Computed values

Be1 C1 Li2 (P6_3/mmc, No. 194) by r²SCAN+rVV10 => formation energy -0.03 eV/atom
F3 Rb1 (I4/mcm, No. 140) by PBE0 => formation energy -1.33 eV/atom